Calculated properties

Q: What does BEEF-vdW give for Hf substituting for Ti (14-fold site) in Ti2Pt2Cu2InAl in P-4m2 (1 in 8)?
A: The substitution energy is -0.29 eV.

Q: What does r2SCAN meta-GGA give for a Ge substitutional on Si (Ge_Si) (5-fold site) in LaFeSi₂ in Cmcm (1/16 substitution)?
A: The substitution energy is 0.46 eV.

Task: estimate the DFT (PBEsol) result for a N substitutional on O (N_O) in Y₄O in Pm3̄m (1/8 substitution).
Answer: substitution energy 2.73 eV

Q: What does r2SCAN meta-GGA give for an In substitutional on Si (In_Si) (site 2 of 2) in palladium silicide in P31m (1/9 substitution)?
A: The substitution energy is 0.40 eV.

Q: What does HSE06 hybrid DFT give for a Ge substitutional on Ga (Ge_Ga) (site 3 of 3) in Ba₂Pt₃PdGa₄ in C222 (1/12 substitution)?
A: The substitution energy is 0.11 eV.

Q: What does DFT (PBEsol) give for K substituting for Rb in RbH3O2 in Cmc21 (1 in 6)?
A: The substitution energy is -0.02 eV.

Task: estimate the HSE06 hybrid DFT result for an As substitutional on Sn (As_Sn) in K₂NbSnO₆ in Fm3̄m (1/4 substitution).
Answer: substitution energy -0.29 eV

Q: What does HSE06 hybrid DFT give for a Rh substitutional on vanadium (Rh_V) in paramontroseite vanadium dioxide in Pnma (1/8 substitution) (remark: doubtful: the cell isn't fully relaxed)?
A: The substitution energy is 4.80 eV.

Task: estimate the r2SCAN+SOC result for a W substitutional on Hf (W_Hf) in AlB2-type hafnium diboride in P6/mmm (1/8 substitution).
Answer: substitution energy 2.93 eV

Task: estimate the r2SCAN+D3(BJ) result for a Nb substitutional on Hf (Nb_Hf) in Hf₃TiS₈ in R3̄m (1/12 substitution) (remark: doubtful).
Answer: substitution energy 2.20 eV

Task: estimate the r2SCAN meta-GGA result for an Au substitutional on Pd (Au_Pd) (site 2 of 2) in Ti₃Pd₄Ag in Pmma (1/16 substitution).
Answer: substitution energy 0.30 eV

Q: What does r2SCAN+D4 give for a Hg substitutional on In (Hg_In) (next to 3 As and 1 P) in In₄GaP₂As₃ in C2 (1/12 substitution) (remark: doubtful: it includes the strain energy of another functional's geometry)?
A: The substitution energy is 1.68 eV.

Q: What does DFT (PBEsol) give for a Br substitutional on Te (Br_Te) in a sheet of zirconium monotelluride (1/18 substitution) (remark: doubtful)?
A: The substitution energy is 0.42 eV.

Q: What does SG4 give for a Se substitutional on Te (Se_Te) (site 3 of 6) in MgHg₂Te₃ in P3m1 (1/18 substitution)?
A: The substitution energy is -0.27 eV.

Task: estimate the WC result for a Bi substitutional on Au (Bi_Au) in Ba₂AuS₃ in C2/m (1/5 substitution) (remark: doubtful: it includes the strain energy of another functional's geometry).
Answer: substitution energy 0.29 eV

Q: What does MACE-MPA-0 (machine-learned potential) give for N substituting for O (site 6 of 6) in Sr4Hf3ZrO12 in P-1 (1 in 24)?
A: The substitution energy is 4.89 eV.

Task: estimate the DFT (PBEsol) result for Ge substituting for Mg in MgAl2O4 in I41/amd (1 in 4).
Answer: substitution energy 5.37 eV

Q: What does DFT-LDA give for a Cl substitutional on Se (Cl_Se) (next to 6 La) in La₄YSe₅ in I4/mmm (1/25 substitution) (remark: doubtful: it includes the strain energy of another functional's geometry)?
A: The substitution energy is 0.38 eV.

Task: estimate the r2SCAN+rVV10 result for a Cl substitutional on S (Cl_S) (next to 1 Ti) in Ti₂Sn₃S₆Se₄ in P1̄ (1/12 substitution) (remark: doubtful: it includes the strain energy of another functional's geometry).
Answer: substitution energy -1.19 eV

Task: estimate the optB86b-vdW result for a Re substitutional on In (Re_In) in delafossite copper indium oxide (1/7 substitution) (remark: doubtful: it includes the strain energy of another functional's geometry).
Answer: substitution energy 2.60 eV

Q: What does HSE06 hybrid DFT give for S substituting for O (site 5 of 7) in Zn3Mo2O9 in P21/m (1 in 36)?
A: The substitution energy is 2.58 eV.

Task: estimate the DFT (PBEsol) result for an Au substitutional on Pd (Au_Pd) (4-fold site) in Pd₇BiAs₂ in Fmmm (1/21 substitution).
Answer: substitution energy 1.11 eV

Q: What does MACE-MPA-0 (machine-learned potential) give for a Si substitutional on Ga (Si_Ga) in Mg₈Ga in I4/mmm (1/8 substitution)?
A: The substitution energy is 0.61 eV.

Q: What does HSE06 hybrid DFT give for Al substituting for Cd (site 2 of 2) in CdZn2S3 in Cm (1 in 6) (remark: doubtful: it includes the strain energy of another functional's geometry)?
A: The substitution energy is 0.52 eV.

Q: What does r2SCAN meta-GGA give for a P substitutional on S (P_S) (5-fold site) in LaAuS₂ in Pbcm (1/16 substitution)?
A: The substitution energy is 2.55 eV.

Task: estimate the rVV10 result for a Br substitutional on S (Br_S) in Hf₂SSe₃ in P2/m (1/4 substitution).
Answer: substitution energy 0.29 eV

Task: estimate the DFT (PBEsol) result for a Ge substitutional on Ni (Ge_Ni) in gamma′-trinickel aluminide in Pm3̄m (1/24 substitution).
Answer: substitution energy -0.73 eV

Task: estimate the PET-OMat-S (machine-learned potential) result for an In substitutional on Rh (In_Rh) in L10 VRh (1/16 substitution).
Answer: substitution energy 0.96 eV

Q: What does r2SCAN meta-GGA give for a Cr substitutional on vanadium (Cr_V) in TaNb₂VN₄ in P6̄m2 (1/4 substitution)?
A: The substitution energy is 1.97 eV.

Task: estimate the r2SCAN+SOC result for a Nb substitutional on Ta (Nb_Ta) in TaNi₃ in Pm3̄n (1/8 substitution) (remark: doubtful: it includes the strain energy of another functional's geometry).
Answer: substitution energy 0.22 eV

Q: What does rMS-RPBEl give for a Gd substitutional on Y (Gd_Y) in LaYRu₂Si₂ in P4mm (1/4 substitution) (remark: doubtful: it includes the strain energy of another functional's geometry)?
A: The substitution energy is 0.12 eV.

Task: estimate the r2SCAN meta-GGA result for an O substitutional on S (O_S) (site 2 of 2) in MgZnS₂ in Pna2₁ (1/16 substitution).
Answer: substitution energy -1.17 eV